Q: What does PBEsol give for antisite disorder in NbSi2 [P6222] (long-range order parameter 0.90, where 1 is ordered and 0 random)?
A: The d_min(Nb–Nb) is 2.61 angstrom, the minimum interatomic distance r_min for Nb-Si pairs is 2.48 angstrom and the d_min(Si–Si) is 2.39 angstrom.